{"formula": "NbIr₃Al₂", "sg": "P4/mmm, tetragonal", "xc": "HSE06", "density of states within about 0.2 eV of the Fermi energy [states/eV per atom]": 0.193}
{"formula": "Ni₃AgCu₂In₂", "sg": "R3m, rhombohedral", "xc": "r2SCAN", "density of states within about 0.2 eV of the Fermi energy [states/eV per atom]": 0.541}
{"formula": "BaPbScTiO₆", "sg": "F4̄3m, cubic", "xc": "MS-B86bl", "density of states within about 0.2 eV of the Fermi energy [states/eV per atom]": 0.618, "max. atomic spin moment ms [μB]": 0.000}
{"formula": "ordered La₂GeS₀.₅Se₀.₅", "sg": "Cmmm, orthorhombic", "case": "at 1 GPa", "xc": "AM05", "density of states within about 0.2 eV of the Fermi energy [states/eV per atom]": 0.300}
{"formula": "Ti₄CoCu", "sg": "P4/mmm, tetragonal", "case": "(110)-plane biaxial strain: -1%", "xc": "PBEsol", "density of states within about 0.2 eV of the Fermi energy [states/eV per atom]": 0.651, "spin polarization P close to the Fermi level [%]": -1.36, "max. atomic spin moment ms [μB]": 0.341, "strain energy Es [meV/atom]": 1.955, "average in-plane stress (tensile positive) [GPa]": -2.131}
{"formula": "Nb8Al", "sg": "I4/mmm", "case": "on the lattice of Nb8In", "xc": "r2SCAN", "density of states within about 0.2 eV of the Fermi energy [states/eV per atom]": 1.075, "GH [GPa]": 19.32, "isotropic Young's modulus in the Voigt–Reuss–Hill (VRH) scheme [GPa]": 55.49, "c11 [GPa]": 166.7, "c12 [GPa]": 154.2, "c13 [GPa]": 116.7}
{"formula": "Hf4Ru3Co", "sg": "Pmmm", "case": "+1% biaxial strain in the (001) plane", "xc": "r2SCAN", "density of states within about 0.2 eV of the Fermi energy [states/eV per atom]": 0.371, "spin polarization P close to the Fermi level [%]": 46.10, "max. atomic spin moment ms [μB]": 1.555}
{"formula": "CrO", "sg": "P6̄2m, hexagonal", "xc": "r2SCAN", "remark": "not the ground state", "density of states within about 0.2 eV of the Fermi energy [states/eV per atom]": 0.557, "spin polarization P close to the Fermi level [%]": 82.88, "max. atomic spin moment ms [μB]": 3.331}